First-principles data

Task: estimate the HSE06 result for rhombohedral lanthanum nickel manganite.
Answer: coupling between nearest neighbours by HSE06 (positive if antiferromagnetic) -12.4 meV

Q: What does HSE06 give for cubic perovskite RbPdF3?
A: The coupling between nearest neighbours by HSE06 (positive if antiferromagnetic) is 47.37 meV.

Q: What does HSE06 give for CaLaNiFeO6 [No. 7]?
A: The coupling between nearest neighbours by HSE06 (positive if antiferromagnetic) is -27.1 meV.